Simulation summary

crystal & theory & remark & bond dissociation enthalpy at 298 K [kJ mol⁻¹] & free energy change ΔG for the reaction at 298 K, 1 bar [kJ mol⁻¹] & free energy change ΔG for the reaction at 500 K, 1 bar [kJ mol⁻¹] & free energy change ΔG for the reaction at 700 K, 1 bar [kJ mol⁻¹] \\
\hline
gas-phase reaction Hf(NHMe)4 → Hf(NHMe)3 + NHMe & ωB97M-V//PBE0-D3(BJ) & not checked against measurements & 411.2 & 359 & 322 & 286 \\